DFT results

[HSE06 on r2SCAN geometries] BN, B primary knock-on atom (PKA), h-BN structure, bonded to 3 N, 192-atom cell, 0 K, r2SCAN+rVV10 lattice parameters, PKA direction [1 -0.49 -0.51 -0.02] in four-index notation, 31° off-bond, 0.1 Å impact parameter on the B atom 2.5 Å ahead, individual trajectory, recoil energy 67.5 eV (remark: not checked against measurements): energy stored in the relaxed damage = 14.62 eV